Calculated properties

| formula | space group | case | theory | remark | result |
|---|---|---|---|---|---|
| reaction AlH(CH3)2* → AlH(CH3)* + CH3* on Al-terminated γ-TiAl(110) precovered with 4.4 N(CH3)2 per nm² | - | 1.37 nm² cell | r2SCAN+rVV10//rev-vdW-DF2 | this method puts whole depositions too far uphill; the layer rearranges into a higher form than its reference, and a lower one may exist; an adsorbed state may be short-lived; the slab's lower magnetic state isn't used | reaction energy at infinite separation of the adsorbed species -0.88 eV |
| Pca2_1 ZrO₂ (011) slab in vacuum (8 cation layers) | - | polar axis c, with 1 × (O replaced by N on the positive face and O replaced by F on the negative face) per 38 Å² cell | LDA on r2SCAN+rVV10 geometries | not checked against measurements; the bare film is only metastable | energy change from the bare film (per pair of charges put on the faces, taking up HF and NH3 and giving off H2O, negative if favorable) 0.080 eV |
| amorphous oxide of Ga and Zn in the atomic ratio 1:1 | - | O atom (bonded to 2 Ga and 1 Zn; 3.98 Å from the defect) at an O vacancy holding one H (charge +1; as H on metal; the missing O was bonded to 2 Ga and 1 Zn; nearest metals Ga at 1.8 Å, Zn at 2.0 Å, Ga at 3.1 Å, Ga at 3.5 Å and Zn at 3.6 Å) | HSE06 on r2SCAN geometries | such values missed their lab check; a learned potential made the glass | nuclear quadrupole coupling constant C_Q of ¹⁷O 5.02 MHz |
| gallium(III) antimonide | - | antimony-on-gallium antisite defect (Sb_Ga), net spin 1 μB at charge +1 and 0 μB at charge 0 | DD-r2SCAN | such barriers missed their lab check, and real ones can be far lower | height of the crossing point above the initial-state minimum in the configuration coordinate diagram, electron capture at q = +1 0.01 eV; electron capture barrier from Marcus theory (initial charge state +1) 0.00 eV; classical activation energy for hole capture at charge 0, from the CC diagram 1.23 eV; nonradiative hole capture barrier in the Marcus approximation, charge state 0 before capture 1.57 eV |
| monoclinic HfO₂(010) sandwiched between W(110) electrodes with 5.6 additional O atoms/nm² | - | W atom (bonded to 1 H at 1.87 Å and 10 W at 2.61 to 3.27 Å; bonded to the added H; in the electrode's outer plane) at H on O's site (1.8 Å into the monoclinic HfO2(010) from the electrode's outer plane) in a stack | PBEsol ΔSCF on r2SCAN geometries | atoms' shifts narrowly missed their lab check; one small model of the interface; includes a wider rearrangement of the stack | W 4f core-level shift (CLS) referenced to the same atom in the defect-free cell -0.44 eV; W 4f core-level shift in the initial-state approximation, with respect to the same atom in the absence of the defect -0.44 eV; core-hole screening contribution to the W 4f shift with respect to the same atom in the absence of the defect 0.00 eV |
| amorphous oxide of In and Ga in the atomic ratio 1:2 | - | O atom (bonded to 1 In and 2 Ga; 3.51 Å from the defect) at interstitial H (charge -1; as a hydroxyl; nearest metals Ga at 2.4 Å, Ga at 2.5 Å, Ga at 2.7 Å, Ga at 2.8 Å and In at 3.2 Å) | LAK on r2SCAN geometries | such values missed their lab check; a learned potential made the glass; it may ionize in a larger cell; metals trap two of the electrons, and in HSE06 such forms are almost never as stable as charge +1 | nuclear quadrupole coupling constant C_Q of ¹⁷O 5.30 MHz |
| amorphous In-Ga-Zn oxide (In:Ga:Zn = 2:3:1) | - | In atom (bonded to 6 O; 3.77 Å from the defect) at an O vacancy (charge 0; the missing O was bonded to 2 In, 1 Ga and 1 Zn; nearest metals Zn at 1.4 Å, In at 1.8 Å, In at 2.3 Å, Ga at 2.7 Å and Ga at 3.8 Å) | DFT-r2SCAN | not checked against measurements; a learned potential made the glass; with the core hole its sign may differ | In 1s BE shift (initial state only) vs. mean In BE of the defect-free film -0.18 eV; In 1s binding energy shift in the initial-state approximation, relative to the same atom without the defect 0.04 eV |
| shorted FeCAP made of (111)-oriented Pca21 HfO₂ and Ru(0001) electrodes | - | 6 cation planes thick, hcp Ru strained to fit the film, abrupt single-domain model, polarization counted from cubic fluorite, with 1/2 N added for each outermost cation at its top interface, polarized away from the top interface | r2SCAN+rVV10 | not checked against measurements | ratio of the out-of-plane polarization in the middle of the film to that of the bulk 94 % |
| GeS₂ in the amorphous state | - | reaction Ge-S + H2S → Ge-SH + H-S of one molecule with one Ge-S bond, at one 2.42 Å bond picked for a low product, with the attacked Ge bonded to 2 S, and the leaving S to 2 Ge at an angle of 89° to the bond | transition-state theory on r2SCAN+rVV10 | not checked against measurements; a learned potential made the glass; leaves out any barrier to the bond's final parting; no tunnelling or back reaction | common logarithm of the preexponential factor A in s⁻¹ (T = 900 °C, zero-point contribution included) 13.8 |
| amorphous oxide of Ga and Zn in the atomic ratio 2:1 | - | O atom (bonded to 2 Ga; 3.48 Å from the defect) at interstitial H (charge -1; as a hydroxyl; nearest metals Ga at 2.5 Å, Ga at 2.5 Å, Ga at 2.6 Å, Ga at 3.0 Å and Ga at 3.1 Å) | LAK on r2SCAN geometries | such values missed their lab check; a learned potential made the glass; metals trap two of the electrons; includes a lasting rearrangement of the glass | nuclear quadrupole coupling constant C_Q of ¹⁷O -5.12 MHz |
| cubic diamond (carbon) | - | substitutional selenium dopant (Se_C), charge -1, spin 1/2, about Cs symmetry | DFT-HSE06 | this charge is never the stable one; probably depends on the cell's size | sum of C atomic spin populations 0.79 electrons; sum of Se atomic spin populations 0.21 electrons |
| clean β-Si₃N₄(101̄0) surface | - | Cl atom (bonded to Si of the surface) of reacted SiH2Cl2 (split into ClH2Si (on N) and Cl (on Si)), coverage 0.76 per nm² | r2SCAN ΔSCF on r2SCAN+rVV10 geometries | not checked against measurements; other products may be lower | ΔBE(Cl 2p3/2) vs. Cl bonded to Si in SiH₂Cl₂(g) -1.07 eV; initial-state component of the Cl 2p3/2 binding energy shift with respect to Cl bound to Si in gaseous SiH₂Cl₂ 0.23 eV; final-state relaxation contribution to the Cl 2p3/2 chemical shift from chlorine bonded to silicon in the free SiH₂Cl₂ molecule -1.30 eV |
| amorphous oxide with a metal composition of In:Ga:Zn = 1:3:6 | - | O atom (bonded to 1 In and 3 Zn at 1.98 to 2.14 Å), defect-free, quenched sample 5 | r2SCAN with semicore states | such values missed their lab check; a learned potential made the glass | nuclear quadrupole coupling constant C_Q of ¹⁷O -3.53 MHz |
| amorphous oxide of In and Ga in the atomic ratio 2:1 | - | O atom (bonded to 4 In; 2.79 Å from the defect) at an O vacancy holding two H (charge 0; as two H on metals; the missing O was bonded to 2 In and 2 Ga; nearest metals Ga at 2.0 Å, Ga at 2.0 Å, In at 2.6 Å, In at 2.6 Å and Ga at 3.5 Å) | DFT-r2SCAN | such values missed their lab check; a learned potential made the glass | nuclear quadrupole coupling constant C_Q of ¹⁷O 2.40 MHz; quadrupole asymmetry parameter η 0.59 |
| AlN(101̄0) facet whose top Al atoms each carry one OH and whose top N atoms each carry one H | - | etch step *Al + *OH + HF(g) + HF(g) → *Al-F + HF(g) + H2O(g) (HF turning OH into H2O, with a second HF as the proton's relay), 0.93 nm² cell | HSE06-D3(BJ)//r2SCAN+rVV10 | not checked against measurements; the surface is metastable, as it has a lower form | E_coads (both molecules before reaction, negative when bound) -1.46 eV; ΔE (separated reactants → separated products) -0.38 eV; rxn energy (sep. reactants → sep. products, best site found) -0.38 eV; ΔE (separated reactants → adsorbed products) -1.25 eV; energy to remove the two co-adsorbed product molecules to the gas phase 0.87 eV |
| amorphous InGaZnO4 of low density (4.75 g/cm³) | - | O atom (bonded to 2 In, 1 Ga and 1 Zn; 2.93 Å from the defect) at an O vacancy with one H 3.0 Å away (charge -1; as H on metal; the missing O was bonded to 2 In and 1 Zn; the metals nearest to the vacant site are In at 1.4 Å, In at 2.4 Å, Zn at 2.6 Å, Ga at 3.1 Å and In at 3.7 Å) | LAK on r2SCAN geometries | such values missed their lab check; a learned potential made the glass; metals trap two of the electrons, and in HSE06 such forms are almost never as stable as charge +1 | nuclear quadrupole coupling constant C_Q of ¹⁷O 2.88 MHz |
| 4H-SiC(000-1), with one H on each top C atom, after replacing 9.2 H per nm² by Br | - | reaction H(surface) + HBr(g) → Br(surface) + H2(g), 0.98 nm² cell | RPBE//r2SCAN+rVV10 | r2SCAN+rVV10 missed its lab check on metals; a rebuilt layer, which a real surface needn't reach; on the hexagonally stacked one of this polytype's two terraces | average ΔE of reaction over the coverage range from zero to the present coverage 1.74 eV; coverage-averaged reaction energy, 6.1 nm⁻² → this coverage 2.82 eV |
| bond-breaking step N₂O* → N₂* + oxygen adatom on iridium (111) with a preadsorbed PF₃ density of 2.9 nm⁻² | - | 1.03 nm² cell | r2SCAN+rVV10//rev-vdW-DF2 | not checked against measurements | reaction energy at infinite separation of the adsorbed species -2.33 eV |
| α-cristobalite SiO2(101) with 2.4 OSiMe3 and 2.4 OH per nm² | - | C atom (in a molecule with no bond to the surface; bonded to 3 H and C; C-C 1.53 Å) of intact adsorbed 2,2,6,6-tetramethyl-3,5-heptanedione (enol), coverage 0.61 per nm² | HSE06 ΔSCF on r2SCAN+rVV10 geometries | its lab check passed, but had no case like this; one of several forms of this termination | C 1s binding energy (referenced to the vacuum level of the adsorbate-free surface, calibrated to one measured line) 289.52 eV |
| Mg at the Ru(0001)/TiN(111) coincidence interface with N-terminated TiN | - | one solute atom per 1.01 nm², matched at 16:13 surface cells, rotated by 13.9°, TiN strained by 0.3% and 0.3% | DFT-r2SCAN | not checked against measurements; an idealized interface, with no sites tried inside the TiN | fracture-surface segregation energy of a solute from a substitutional site in bulk Ru to the TiN fracture surface, negative if bound -3.32 eV |
| amorphous ZnSnO3 | - | reaction Zn-O + HF → Zn-F + H-O of one molecule with one Zn-O bond, at one 1.93 Å bond picked as typical, with the attacked Zn bonded to 4 O, and the leaving O to 3 Zn and 1 Sn at angles of 110°, 119° and 126° to the bond | r2SCAN on r2SCAN+rVV10 geometries | the same calculation in r2SCAN+rVV10 missed its lab check on reaction energies; a learned potential made the glass; other bonds change too; the search is unsure in glasses with a metal; the molecule falls apart with no barrier; the attacked bond doesn't fully break | energy of the product minus that of the free molecule plus the empty glass -0.41 eV |
| aqueous-phase reaction of HF and H₃O⁺ with the Si cluster model Si(SiH₃)₂F-SiH₃ that breaks the Si–Si bond | - | 3 further explicit waters, etchant at 1 mol/L, its parts already together, associative path | PBE0-D3(BJ)/SMD//B3LYP-D4 | this method missed its lab check; in ωB97M-V/SMD it lies below a neighboring minimum, so is no barrier from that side | ΔG_TS1 vs. isolated reactants (Si–F bond making plus 2 H transfers, T = 25 °C) 63.3 kJ/mol |
| cubic tantalum metal | Im3̄m, #229 | Ta-site Cr at an edge dislocation with b ∥ ⟨100⟩, Burgers vector ⟨100⟩, line along ⟨011⟩, glide plane (011), one defect per 9.3 Å of line | DFT-PBEsol | - | shortest bond length of Cr at the dislocation core 2.52 Å; Loewdin partial charge of the chromium atom at the dislocation core 0.30 e; separation between the most favourable binding site and the centre of the dislocation core 1.3 Å; Voronoi excess volume of its most favourable core site before segregation -9.6 % |
| monoclinic gallia | C2/m, #12 | β-gallia-type structure, axes b < c < a, β = 104°, in uniaxial strain normal to (010), lateral lattice held | DFT-r2SCAN | - | small-strain longitudinal modulus 354 GPa |
| aqueous [Cd(C5H7O2)(OH)(H2O)2] | - | distorted trigonal bipyramidal, singlet, ligand bound by 2 carbonyl O; ligand, in any protonation state: acetylacetonate | ωB97M-V/SMD//B3LYP-D4 with no outer waters | - | IAO net charge q(Cd) 1.56 e; intrinsic atomic orbital charge on the acetylacetonate ligand -0.83 e; ⟨q_IAO⟩ of the H₂O ligands 0.05 e; sum of IAO atomic charges over the OH ligand -0.82 e; IAO charge on the most positive H 0.427 e |
| half-monolayer (2×1) phase of O in triply coordinated sites on W(110) | - | O atom (in OH; bonded to H, and to 3 W of the surface) of the adsorbed product of the step H2O → OH* + H* (H2O dissociates at a bond to H), coverage 0.88 per nm² | r2SCAN on r2SCAN+rVV10 geometries | the product may have lower forms | ground-state Bader charge of O -1.28 e; q_Bader(O) with the core hole (hole charge included) -0.89 e; Bader electrons gained by the adsorbate upon core-hole creation (overestimates the charge transfer) 0.45 |
| reaction NiCp(NO)* → Ni(cyclo[CCHCHCHCH])(NO)* + H* on Al-terminated NiAl(100) | - | - | RPBE//rev-vdW-DF2 | this method puts whole depositions too far uphill; an adsorbate's ring lies on the surface, and has nearly left its metal | reaction energy at infinite separation of the adsorbed species -0.30 eV |
| fluorinated TiO₂(101) (anatase) bearing 5.2 terminal F/nm² and 5.2 bridging F/nm² | - | etch step *TiF + *O + HF(g) + H2O(g) → *TiF-F + *O-H + H2O(g), where F is shared with Ti (HF splitting its H-F bond over TiF and O, with H2O as the proton's relay), at a site with one Ti that starts bonded to O at 1.86, O at 1.93, O at 1.93, O at 1.96, O at 2.00 and F at 1.98 Å, 1.16 nm² cell | r2SCAN+rVV10 | - | HOMO level of the slab before the etch step (E_vac = 0) -9.68 eV; lowest unoccupied level of the slab relative to the vacuum level before reaction -6.75 eV; highest occupied orbital energy ε_HOMO of the slab relative to E_vac (post-step, any volatile product removed) -9.56 eV; position of the slab's lowest empty electronic level after the step and loss of any gaseous product (vacuum level set to zero) -6.63 eV |
| AlH₂(N(CH₃)₂) on the Al/Ru-terminated RuAl(110) surface | - | - | RPBE//rev-vdW-DF2 | the same calculation in rev-vdW-DF2 missed its lab check | adsorption energy (negative values indicate binding) -3.16 eV; formation energy w.r.t. Al(s) + CH₄(g) + NH₃(g) + H₂(g) -0.39 eV |
| amorphous oxide with a metal composition of In:Ga:Zn = 1:3:2 | - | Ga atom (bonded to 4 O; 3.66 Å from the defect) at an O vacancy with one H 3.9 Å away (charge -1; as H on metal; the missing O was bonded to 1 Ga and 3 Zn; the metals nearest to the vacant site are Ga at 1.6 Å, Zn at 1.6 Å, Ga at 2.0 Å, Ga at 3.2 Å and Ga at 3.3 Å) | LAK on r2SCAN geometries | such values missed their lab check; a learned potential made the glass; it may ionize in a larger cell; metals trap two of the electrons, and in HSE06 such forms are almost never as stable as charge +1 | ⁷¹Ga quadrupolar coupling constant C_Q 14.0 MHz |
| Pca2_1 Hf₀.₅Zr₀.₅O₂ (011) slab in vacuum (8 cation layers) | - | polar axis c, Hf and Zr in alternate planes, with 1 × (O replaced by NH) on each face per 37 Å² cell | r2SCAN+rVV10 | not checked against measurements; it may have no barrier to the lower form; only metastable | relative change in interlayer spacing from the bulk value for cation layers 1 and 2 (layer 1 at the positive face of the polarisation) -21.9 %; relative change in interlayer spacing from the bulk value for cation layers 2 and 3 (layer 1 at the positive face of the polarisation) 11.9 %; relative change in interlayer spacing from the bulk value for cation layers 3 and 4 (layer 1 at the positive face of the polarisation) -2.8 %; relative change in interlayer spacing from the bulk value for cation layers 4 and 5 (layer 1 at the positive face of the polarisation) 12.5 %; relative change in interlayer spacing from the bulk value for cation layers 5 and 6 (layer 1 at the positive face of the polarisation) -12.8 %; relative change in interlayer spacing from the bulk value for cation layers 6 and 7 (layer 1 at the positive face of the polarisation) 8.1 % |
| splitting of the silicon–oxygen bond in Si(OH)F₂-OH by an F⁻ ion in water | - | 3 further explicit waters, etchant at 1 mol/L, associative path | DLPNO-CCSD(T)/CBS//B3LYP-D4 plus ωB97M-V/SMD solvation | this method missed its lab check; in ωB97M-V/SMD it lies below a neighboring minimum, so is no barrier from that side | Gibbs energy ΔG at 25 °C of transition state 2 (2 hydrogen transfers) referenced to infinitely separated reactants 70.5 kJ/mol; G_rel of the 3rd TS (Si–O bond scission with H transfer, T = 25 °C, zero at isolated reactants) 70.5 kJ/mol |